Computed values

crystal & space group & case & theory & interatomic distance d_Si–O from the defect Si, averaged over 4 adjacent O atoms [Å] \\
\hline
alpha-quartz GeO2 & P3121 & Si on Ge's site, charge 0, C2 symmetry & PBEsol at r2SCAN's lattice & 1.636 \\
ordered Hf0.5Zr0.5O2 & Pc, no. 7 & Si–La defect pair (Si_Hf–La_Zr), orthorhombic (polar), alternately stacked (001) planes of Hf and Zr, defect charge -1, C1 point symmetry & HSE06 at r2SCAN's lattice & 1.674 \\